First-principles data

crystal; symmetry; system; functional; remark; result
reaction Al(CH3CH(CH2)CH3)2* + ZrCp2Cl2* → Al(CH3CH(CH2)CH3)2Cl* + ZrCp2Cl* on Al-terminated D023-ZrAl3(110); -; -; RPBE//rev-vdW-DF2; this method puts whole depositions too far uphill; reaction energy at infinite separation of the adsorbed species -0.06 eV
hydroxylated α-cristobalite SiO₂(101) (single silanols, 4.9 OH/nm²); -; "Ga atom (in C4H11GaN2; bonded to 2 N, and to 2 O of the surface) of the adsorbed product of the step O-Ga(NMe2)2* + H → O-Ga(NMe2)(NMeCH2)* + H2 (earlier: Ga(NMe2)3 monomer binds at O-H and loses NMe2 as HNMe2), coverage 0.61 × 10¹⁴ cm⁻²"; r2SCAN ΔSCF on r2SCAN+rVV10 geometries; "its lab check passed, but had no case like this; its calibration, in a metal, may not carry over; the product may have lower forms"; Ga 2p3/2 core ionization energy (relative to the vacuum level of the surface with no adsorbate, calibrated using one experimental peak) 1123.61 eV
amorphous oxide with a metal composition of In:Ga:Zn = 1:2:1; -; "In atom (bonded to 5 O; 3.80 Å from the defect) at an O vacancy (charge +2; the missing O was bonded to 1 In, 2 Ga and 1 Zn; nearest metals In at 2.2 Å, Ga at 2.3 Å, Ga at 2.3 Å, Zn at 2.4 Å and Ga at 3.2 Å)"; HSE06 on r2SCAN geometries; "such values missed their lab check, which had only other elements; a learned potential made the glass; includes a lasting rearrangement of the glass"; ¹¹⁵In C_Q -102 MHz
ferroelectric Pca2_1 Hf₀.₅Zr₀.₅O₂(001) film sandwiched between Ti-terminated TiN(111) electrodes under short-circuit conditions; -; single-domain ordered-alloy slab with 10 cation planes, rock-salt-structured TiN strained to match it, abrupt contacts, P = 0 for cubic fluorite; PBEsol with a finer k-mesh on r2SCAN+rVV10 geometries; "the same calculation in HSE06 missed its lab check; the film became distorted at an interface"; electron barrier height for polarization directed toward the interface 0.34 eV
MoF₆* → MoF₅* + F* over Si-terminated tetragonal MoSi₂(112) in the presence of 3.2 N(CH₃)₂ per nm²; -; simulation cell of 1.24 nm² in the surface plane; harmonic transition-state theory on optB88-vdW//rev-vdW-DF2; "the same calculation in rev-vdW-DF2 missed its lab check on clean surfaces' barriers; any barrier to entering the layer is left out; the saddle is mainly another motion than the bond's breaking; may be too fast, as any rise to the separated fragments isn't counted"; log10 of the reactive sticking probability at 300 °C, assuming no blocking by the layer 0.0
gaseous SnF(hmds)⁺; -; doublet, cation of: (bis(trimethylsilyl)amido)fluorotin; ωB97X-D3(BJ); -; "d(Sn–F) 1.930 Å; d(Sn–N) 2.197 Å; angle F-Sn-N 85 degrees"
H in place of one Co atom 4.3 Å below the Co/Si-terminated CoSi(100) surface; -; H sits at the side of the vacancy, whose formation is included; r2SCAN+rVV10 on rescaled rev-vdW-DF2 geometries; "the same calculation in rev-vdW-DF2 missed its lab check on pure metals; the slab may have a lower magnetic state; the clean slab may be magnetic"; substitution energy of H for Co, H from gaseous ½ H₂, Co returned to ferromagnetic solid Co 1.75 eV
amorphous In-Ga-O with In:Ga = 2:1; -; "O atom (bonded to 3 In; 2.97 Å from the defect) at an O vacancy holding one H (charge -1; as H on metal; the missing O was bonded to 2 In and 1 Ga; nearest metals Ga at 1.5 Å, In at 2.0 Å, In at 2.6 Å, In at 3.2 Å and Ga at 3.2 Å)"; DFT (r2SCAN); "not checked against measurements; a learned potential made the glass; it may ionize in a larger cell; metals trap two of the electrons, and in HSE06 such forms are almost never as stable as charge +1; without the cell's charged background, about 0.2 eV higher per unit of positive charge; with the core hole its sign may differ"; "initial-state ΔBE(O 1s) vs. the O mean in the defect-free film -0.30 eV; O 1s binding energy shift in the initial-state approximation, relative to the same atom without the defect 0.00 eV"
gaseous Al(SiH3); -; name: (silyl)aluminium; binary-encounter-Bethe (BEB) theory on G0W0 levels//ωB97X-D3(BJ); not checked against measurements; "total electron ionization cross section at 8 eV 0.109 Å²; total electron ionization cross section at 10 eV 1.00 Å²; total electron ionization cross section at 12 eV 1.76 Å²; total electron ionization cross section at 15 eV 3.71 Å²; total electron ionization cross section at 20 eV 6.20 Å²; total electron ionization cross section at 30 eV 8.73 Å²"
amorphous Ga-Zn oxide (Ga:Zn = 5:1); -; "O atom (bonded to 2 Ga and 1 Zn; to 3 Ga without the defect; 3.49 Å from the defect) at interstitial H (charge +1; as a hydroxyl; nearest metals Ga at 2.4 Å, Zn at 2.5 Å, Zn at 2.5 Å, Ga at 2.6 Å and Ga at 2.8 Å)"; LAK on r2SCAN geometries; "such values missed their lab check; a learned potential made the glass"; electric quadrupole coupling constant C_Q of the O-17 nucleus 3.04 MHz
Mo substituting for Ni at the Σ3 (112)[1-10] symmetric tilt grain boundary in CsCl-type NiAl; -; one solute atom per 0.80 nm²; DFT (r2SCAN); not checked against measurements; lowest segregation energy, referenced to a substitutional site in bulk NiAl (negative values favour segregation) -0.32 eV
hexagonal La₂O₃; -; oxygen–silicon defect pair (Oᵢ–Si_La), charge 0, spin 1/2, about C1 symmetry, nucleus: Si with 4 O at 1.65 to 1.66 Å, part of the defect, 3.07 Å from the atom with the most spin; PBEsol on HSE06 geometries; this charge is never the stable one; spin-up minus spin-down electron count in the atom's Voronoi cell 0.001 electrons
zinc-blende ZnS(110) with 1 ML of H₂S (one per surface Zn), one-third dissociated into SH and H; -; "band of the S-H stretch of hydrogen-bonded SH2 bonded to Zn (the higher in wavenumber of 2 such; one mode per cell) at the reacting site after the step S-H* + SiMe3(NMe2) → S-SiMe3* + HNMe2, lateral cell size 1.2 nm²"; r2SCAN+rVV10; "not checked against measurements; the product may have lower forms"; IR band intensity per simulation cell (electric field along the surface normal) 0.1 km/mol
amorphous oxide with a metal composition of In:Ga:Zn = 2:1:1; -; "In atom (bonded to 6 O; 3.60 Å from the defect) at an O vacancy (charge 0; the missing O was bonded to 1 In and 2 Ga; nearest metals Ga at 1.1 Å, Ga at 1.7 Å, In at 2.6 Å, In at 3.0 Å and Zn at 3.3 Å)"; HSE06 on r2SCAN geometries; "such values missed their lab check, which had only other elements; a learned potential made the glass"; ¹¹⁵In C_Q -177 MHz
monoclinic ZrO₂(1̄11) hydroxylated to 4.5 bridged OH groups/nm²; -; "O atom (in CH3O3S; bonded to S, and to Zr of the surface; one of 2 alike) of reacted MeSO3H (split into CH3O3S (on Zr) and H (on O)), coverage 0.75 × 10¹⁴ cm⁻²"; r2SCAN ΔSCF on r2SCAN+rVV10 geometries; "not checked against measurements; other products may be lower"; initial-state part of the O 1s shift (relative to O bonded to S in gaseous MeSO3H) 0.40 eV
Ti solute at the Σ9(114)[11̄0] STGB in fcc Rh; -; solute on the Rh site 1.1 Å away from the interface plane, boundary area of 1.23 nm² per solute atom; DFT (r2SCAN); this method missed its lab check; segregation energy ΔE_seg from a bulk Rh substitutional site (negative if bound) -0.25 eV
distorted, bare (100) slab of cubic TaN; -; Ta atom (bonded to 5 N, and to N of the surface) of intact adsorbed Ta(NMe2)5, coverage 0.65 × 10¹⁴ cm⁻²; PBEsol ΔSCF on r2SCAN+rVV10 geometries; "not checked against measurements; the thin slab distorts; the surface is metastable, as it has a lower form; partly dissociated, with a bond stretched by over 18%; the slab is probably too thin, so it may be 0.4 eV off; less sure for a transition metal in a compound"; core-level Ta 4f7/2 binding-energy shift (relative to Ta bonded to 5 N in gaseous Ta(NMe2)5, after adding the adsorbate-free surface's work function) -1.25 eV
InAlP₂; P4̄m2; magnesium-on-indium substitution (Mg_In); DD-RSH-CAM; this charge state isn't settled; "d_min(Mg–P), q = 0 2.48 Å; off-center displacement of Mg (charge state 0) 0.06 Å; d_min(Mg–P), q = -1 2.50 Å; off-center displacement of Mg (charge state -1) 0.01 Å"
NbN; P6̄m2; vacancy-mediated migration of germanium, on the N sublattice, in a pair with one N vacancy; PBEsol on r2SCAN geometries; "not checked against measurements; a structure wasn't relaxed in its final electronic state"; impurity–vacancy binding energy (positive if attractive) 0.34 eV
clean GaAs (110); -; reaction Sb (adatom) + As (top layer) → Sb (top layer) + As (adatom) (incorporation of an adatom), 1.35 nm² slab cell; HSE06-D3(BJ)//r2SCAN+rVV10; not checked against measurements; E_inc (negative = favorable) 0.46 eV
lone Co adatom on the Zn-alloyed Al(111) surface, with Zn in 25% of top-layer sites; -; -; r2SCAN+rVV10; "a lower site may have been missed; the adatom is metastable, as it's lower once it enters or rearranges the surface; functionals disagree on its spin; the added element's arrangement is assumed"; "shortest adatom–Zn bond length at the global-minimum site 2.33 Å; adatom height at the lowest-energy site, relative to the outermost atom of the clean surface 1.40 Å; Hirshfeld spin moment (absolute value) of the adsorbed atom at its global-minimum adsorption site 1.89 Bohr magnetons"
volume diffusion of aluminum in copper; -; -; RPBE+D4; the same calculation in r2SCAN missed its lab check; activation energy for diffusion (including any defect formation energy) 2.44 eV
β-Si₃N₄(0001) with surface group densities of 6.0 nm⁻² for NH₂ and 6.0 nm⁻² for NH; -; etch step (*N)2(*NH)Si(CH3) + H2O(g) → (*N)2(*NH)Si(OH) + CH4(g) (H2O replacing CH3), periodic slab with a lateral area of 1.50 nm²; HSE06-D3(BJ)//r2SCAN+rVV10 with a CCSD(T) cluster correction; not checked against measurements; "pre-reaction adsorption energy (negative = favorable) -0.48 eV; relative energy of the separated products (separated reactants = 0) -1.56 eV; reaction energy from separated reactants to adsorbed products -1.72 eV; energy required to desorb the volatile reaction product 0.16 eV"
amorphous In-Ga-O with In:Ga = 1:1; -; "Ga atom (bonded to 4 O; to 5 O without the defect; 2.17 Å from the defect) at an O vacancy (charge +2; the missing O was bonded to 3 Ga; nearest metals Ga at 2.2 Å, Ga at 2.2 Å, Ga at 2.8 Å, Ga at 2.9 Å and Ga at 3.5 Å)"; LAK on r2SCAN geometries; "such values missed their lab check; a learned potential made the glass"; C_Q (e²qQ/h) of ⁷¹Ga -10.5 MHz
TiN(111), with a full layer of NH in the places of the next N; -; band of the N-H stretch of NH bonded to three Ti (7 modes per cell) at the reacting site before the step N-H* + MoO2Cl2 → N-MoO2Cl* + HCl, 0.9 nm² cell; rev-vdW-DF2; "such values missed their lab check in r2SCAN+rVV10; an idealized termination"; intensity-weighted centroid of the harmonic frequencies 3376 1/cm
water-induced Si–Si bond scission in the SiH₂(SiH₃)-SiH₃ cluster model of silicon in aqueous solution; -; in neat water with 6 additional explicit waters, direct route without adduct formation; ωB97M-V/C-PCM//B3LYP-D4; "this method missed its lab check; in ωB97M-V/SMD it lies below a neighboring minimum, so is no barrier from that side"; ΔG of TS2 vs. separated reactants (H transfer, 25 °C) 118.7 kJ/mol
TiSi₂; Fddd; tungsten atoms randomly occupying titanium lattice sites, defect-to-lattice-site ratio 2.9:100, corresponding to 9% of the titanium positions; LDA on PBEsol geometries; -; g(E_F), electronic density of states per atom at the Fermi level 0.30 states/(eV atom)
cassiterite (SnO₂); -; zinc–tantalum defect pair (Zn_Sn–Ta_Sn), charge +1, spin 1, about C1 symmetry, nucleus: O with 2 Sn at 2.19 to 2.21 Å and 1 Zn at 2.22 Å, 2.88 Å from the atom with the most spin; r2SCAN on HSE06 geometries; in a test radical the isotropic part was over 25% off the all-electron value; "isotropic hyperfine interaction with the oxygen-17 nucleus -48.1 MHz; ¹⁷O dipolar hyperfine coupling T (A∥ = a_iso + 2T) -59.2 MHz"
the reaction C2H2* → 2 CH* on Co/Si-terminated CoSi2(110); -; -; harmonic transition-state theory on rev-vdW-DF2; this method missed its lab check on barriers; "log10(k_f/s⁻¹) at 200 °C -5.3; log10(k_f/s⁻¹) at 300 °C -2.0; log10(k_f/s⁻¹) at 400 °C 0.3; log10 of the reverse rate constant in s⁻¹ at 300 °C, per site at unit coverages -0.2; log10 of the reaction probability per gas-surface collision at 300 °C 0.0"
amorphous oxide with a metal composition of In:Ga:Zn = 3:1:1; -; In atom (bonded to 5 O at 2.08 to 2.21 Å), defect-free, melt-quenched sample 8; LAK on r2SCAN geometries; "such values missed their lab check, which had only other elements; a learned potential made the glass"; ¹¹⁵In C_Q 277 MHz
amorphous oxide with a metal composition of In:Ga:Zn = 1:4:1; -; "O atom (bonded to 3 Ga; 1.65 Å from the defect) at an O vacancy (charge +2; the missing O was bonded to 2 Ga and 1 Zn; nearest metals Ga at 1.6 Å, Ga at 2.4 Å, Zn at 2.7 Å, Ga at 3.0 Å and Ga at 3.5 Å)"; LAK on r2SCAN geometries; "such values missed their lab check; a learned potential made the glass; includes a lasting rearrangement of the glass"; electric quadrupole coupling constant C_Q of the O-17 nucleus 5.99 MHz
amorphous oxide with a metal composition of In:Ga:Zn = 2:1:2; -; "Zn atom (neighbours O at 1.93, 1.96 and 2.05 Å; H at 1.64 Å; nearest metal In at 2.91 Å; 1.64 Å from the defect) at an O vacancy holding two H (charge 0; as two H on metals; the missing O was bonded to 3 In and 1 Zn; nearest metals In at 2.0 Å, Zn at 2.1 Å, In at 2.2 Å, In at 2.3 Å and Zn at 3.6 Å)"; HSE06 ΔSCF on r2SCAN geometries; "not checked against measurements; a learned potential made the glass"; Zn 2p chemical shift in binding energy, referenced to the average of all Zn sites in the defect-free film 0.27 eV